First-principles data

r2SCAN gives GaB2AsO6 (space group C2) a magnetic moment of 0.0 Bohr magnetons per atom.

r2SCAN+U predicts that CaMnO2 (space group I41/amd) has a magnetic moment of 0.0 Bohr magnetons per atom.

r2SCAN predicts that Eu2Rh3Au (space group R-3m) has a site magnetic moment (max.) of 6.79 Bohr magnetons, a magnetisation μ0M of 1.33 T, an absolute DOS spin polarization at EF of 75 % and an E(lowest non-FM order) − E(FM) of 51 meV per magnetic atom.

HSE06 predicts that CuInGeSe4 (space group I-4) has a calculated energy gap of 1.6 eV. When CuInGeSe4 (tetragonal) is measured, the band gap is 1.23 eV.

r2SCAN+rVV10 predicts that PdSnI6 (space group R3) has a calculated density of 5.59 g/cc, a formation energy ΔEcp relative to the most competing phases of 86 meV per atom and an E_coh per atom of 2.35 eV atom⁻¹.

r2SCAN gives ScGaF6 (space group R-3) a magnetic moment of 0.0 Bohr magnetons per atom.

r2SCAN+rVV10 gives CaIn2O4 (space group Fd-3m) a calculated density of 5.59 g/cc and an E_coh per atom of 5.00 eV atom⁻¹.

PBEsol, Reuss's bound at 300 K gives Li5Cu3S4 (space group Pm) a PBEsol Reuss bulk modulus KR at 300 K of 60.8 GPa.

r2SCAN predicts that lautite (CuAsS) (space group Pnma) has a calculated density of 4.90 g/cc, a formation energy ΔEcp relative to the most competing phases of -24 meV per atom, an E_coh per atom of 3.48 eV atom⁻¹ and a DOS at EF of 0.02 per eV per atom. In experiments on CuAsS (lautite, Pna21), the density is 4.9 g/cm³ (measured).

r2SCAN+rVV10 gives TlLaBr6 (space group F222) an average volume per atom of 49 Å^3/atom.

HSE06 gives FeGe2SbO8 (space group Pm) a HSE06 band gap reduction on ferromagnetic spin alignment of 0.73 eV and a HSE06 electronic gap with all magnetic moments aligned parallel of 2.16 eV.

r2SCAN+U gives Ni7In2Si8O26 (space group P1) an E_form of -2.3 eV atom⁻¹.

r2SCAN+rVV10 predicts that SrLaTaO5 (space group Cmc21) has a magnetic moment of 0.0 Bohr magnetons per atom.

r2SCAN+rVV10, at 300 K with vibrations gives antiperovskite Fe3PtN a mean atomic volume at T = 300 K (r²SCAN, lattice vibrations included) of 11.45 Å^3/atom.

r2SCAN+rVV10 gives Cs2Pd3Se4 (space group Fmmm) an average volume per atom of 28 Å^3/atom.

PBE gives CuMnF4 (space group I4/mcm) a site magnetic moment (max.) of 4.25 Bohr magnetons, a magnetisation μ0M of 0.67 T and an E(lowest non-FM order) − E(FM) of 31 meV per magnetic atom.